DFT results

monoclinic ordered Cd0.6Zn0.4Te0.6Se0.4 [#8]; DFT (r2SCAN); aggregate shear-wave velocity VS: 1.799 km/s; θD from the mean sound velocity: 193.8 K
orthorhombic Hf3VCN3 [#38]; DFT (r2SCAN); unit-cell parameter a: 3.176 Å; b: 9.004 Å; c-axis length: 6.320 Å
triclinic ordered PbSe0.125S0.125Te0.75 [#2]; DFT (r2SCAN) (remark: doubtful); electron effective mass: 0.15 mₑ
orthorhombic HfTi2Co2Li3 [#40]; DFT-LDA; computed band gap: 0.00 eV
cubic CuBC4N4 [#215], Cl-on-Cu substitution, 1 out of 4; hybrid DFT (HSE06) (remark: doubtful); substitution energy: 3.33 eV
tetragonal Y8Sn5Bi [#82], neutral antisite Y on the Sn sublattice (site 2 of 2), supercell size: 28 atoms; BLYP; DOS within ~0.4 eV of EF: 0.809 states/eV per atom
VW2Si6 [Immm], (010) surface, 3.9 Å film; r2SCAN+rVV10; DOS within ~0.2 eV of EF: 0.960 states/eV per atom; spin polarization P close to the Fermi level: 12.33 %; largest on-site spin moment: 1.423 μB
Sr2ZnSeO6 [Fm-3m]; BEEF-vdW; compression modulus: 121 GPa
YFBr2, free-standing 2D crystal; DFT (PBEsol); IP: 7.41 eV
hexagonal LaScCu4 [#191]; DFT (r2SCAN); volume: 18.0 Å³ per atom
orthorhombic ordered Mg1.5Zn1.5PdAu2 [#44]; DFT (PBEsol) (remark: doubtful: the cell and its end members may not have kept one structure); formation energy referenced to the I4/mmm phases of MgPd2Zn and MgAu2Zn: 5.966 meV per atom
trigonal Cs2PdTeO6 [#164]; DFT (r2SCAN); unit-cell parameter a: 6.442 Å; c-axis length: 5.350 Å